Simulation summary

When NaSbO3 [Cmcm] (+1% uniaxial strain along [010]) is calculated with r2SCAN, the mean electron effective mass is 0.45 electron masses. When Cd2PbSe2Te [P3m1] (on the lattice of Cd2HgSe2Te) is calculated with WC, the mean electron effective mass is 0.40 electron masses. When AgCoCl3 [Cmc21] is calculated with r2SCAN+D3(BJ) (remark: doubtful), the mean electron effective mass is 3.36 electron masses. We ran r2SCAN+D3(BJ) on InGa7Se7S [P3m1] (+2% biaxial strain in the (0001) plane) and found that its mean electron effective mass is 0.14 electron masses. We ran GFN1-xTB (tight binding) on hexagonal boron nitride (-4.5% biaxial strain in the (0001) plane, other dimensions held) and found that its mean electron effective mass is 0.67 electron masses. When C6H10Cl4N4Ni [P-1] is calculated with r2SCAN+rVV10 (remark: doubtful), the mean electron effective mass is 2.47 electron masses. We ran SOGGA11 on keatite (silicon(IV) oxide) (+3.6% shear strain between [001] and [110]) and found that its mean electron effective mass is 0.57 electron masses. As measured, SiO2 (amorphous) has an electron mass of 0.5 m_e (film, tunnelling effective mass, thermally grown thin oxide, Fowler-Nordheim tunnelling). We ran PBEsol on Sr4PBiSe [I4mm] (remark: doubtful: the gap is so narrow that the bands may be inverted) and found that its mean electron effective mass is 0.06 electron masses. We ran LDA on GaI2 [Cm] and found that its mean electron effective mass is 1.09 electron masses. We ran PBEsol on Pb3O4 [Pbam] (at 6 GPa) and found that its mean electron effective mass is 0.54 electron masses. We ran PBEsol+D3(BJ)+U on SrZnGe2O6 [R-3] and found that its mean electron effective mass is 0.38 electron masses. When Mg3BN3 [P4/mmm] is calculated with vdW-DF2, the mean electron effective mass is 0.25 electron masses. When Zn3S2Te [P63mc] is calculated with r2SCAN, the mean electron effective mass is 0.18 electron masses. We ran r2SCAN on Sr2Ca2Mg2P2BiSb [Cm] and found that its mean electron effective mass is 0.34 electron masses. When CO14 [R-3m] is calculated with r2SCAN-L, the mean electron effective mass is 2.23 electron masses. When C4H6N4O3S2 [P-1] is calculated with r2SCAN+D3(BJ)-ATM, the mean electron effective mass is 3.05 electron masses. When C28H12F4N4O2S2 [P-1] (at 4 GPa) is calculated with LDA (remark: doubtful: the gap is so narrow that the bands may be inverted), the mean electron effective mass is 1.27 electron masses. We ran PBEsol on K2AuAgTe2 [C2/m] and found that its mean electron effective mass is 0.33 electron masses. We ran r2SCAN on YIn3AlN5 [Imm2] and found that its mean electron effective mass is 0.13 electron masses. When C7H8O2Te [P-1] is calculated with LDA, the mean electron effective mass is 2.20 electron masses. When AuAsTe [C2/c] is calculated with r2SCAN (remark: doubtful), the mean electron effective mass is 0.20 electron masses. We ran HSE06 on BaFeTeO6 [P312] and found that its mean electron effective mass is 1.47 electron masses. We ran LDA on Ba2LuBiO6 [C2/m] and found that its mean electron effective mass is 0.35 electron masses. We ran r2SCAN+rVV10 on V2GaCl6 [C2/m] and found that its mean electron effective mass is 2.30 electron masses. When SnGeSi4N8 [Pm] is calculated with GFN1-xTB (tight binding), the mean electron effective mass is 1.52 electron masses. We ran r2SCAN on Pb4Mg2Se5Te [P-3m1] (+1.2% biaxial strain in the (11-20) plane) and found that its mean electron effective mass is 0.27 electron masses. When SOI2 [P21/m] (on the lattice of SOBr2) is calculated with rev-vdW-DF2 (remark: doubtful), the mean electron effective mass is 0.94 electron masses. When HfTi3Si2C6 [P3m1] (+0.8% uniaxial strain along [11-20]) is calculated with PBEsol (remark: doubtful), the mean electron effective mass is 0.75 electron masses. When CsRbCa2Bi2 [P4mm] is calculated with PBEsol, the mean electron effective mass is 0.16 electron masses. When lanthanum zirconium oxide (La2Zr2O7) [C2/m] (+3% biaxial strain in the (001) plane) is calculated with PBEsol, the mean electron effective mass is 0.54 electron masses. When Cd3Zn2Se4Te [Imm2] is calculated with HSE06, the mean electron effective mass is 0.11 electron masses. We ran MGGAC on Cd2Hg3S2Te3 [Cm] and found that its mean electron effective mass is 0.09 electron masses.